DFT results

HSE06-D3//r²SCAN+rVV10 run on Ti(NMe2)4 adsorbed on bare Si0.5Ge0.5(100), with buckled dimers (p(2×2)), molecularly adsorbed at 0.82 per nm² (remark: the same calculation in r2SCAN+rVV10 missed its lab check; partly dissociated, with a bond stretched by over 18%; one random arrangement of the alloy) finished: adsorbate binding energy Eb (more negative = stronger binding) = -3.34 eV
HSE06 run on H_i in the interfacial region of Al2O3 on Si(001), 0.5 Å into the amorphous Al2O3 from interface 1, the upper (001) face of Si against Al2O3, bonded to 1 O at charge +1, bonded to 1 Al at charge -1 (remark: one site in one model; a metastable level; its rebonding leaves an atom further out short of a bond; this method missed its lab check; includes rebonding) finished: energy level above the valence band of silicon for a vertical change of charge state from 0 to -1 = 1.20 eV, ionic relaxation energy in charge state -1 after a vertical transition from charge state 0 = 0.26 eV, ΔQ between the relaxed geometries of charge states 0 and -1 = 10.3 amu^½ Å
r2SCAN run on 4H-SiC (P63mc), Ti on Si's site next to interstitial F, in its lowest form at each charge (remark: not checked against measurements) finished: relaxation volume ΔV_rel of the +1 charge state, Fermi energy at the valence band edge = 15.4 Å^3, relaxation volume at charge +1, Fermi level at the bottom of the conduction band = 15.7 Å^3, dΔE_f/dε for (001) in-plane biaxial strain (positive in tension), q = +1, εF = 0 at the VBM = -332 meV/%, dE_f/dε (uniaxial stress ∥ [100], tensile ε > 0, q = +1, EF = E_VBM) = -133 meV/%
PW6B95-D3(BJ)//ωB97X-D3(BJ) run on homogeneous gas reaction in which SiH3N(CH3)2 and BBr3 swap ligands to yield SiH2BrN(CH3)2 and BHBr2 (remark: not checked against measurements) finished: Δ‡H at 298 K (singlet PES, referenced to separated reactants) = 14.7 kJ mol⁻¹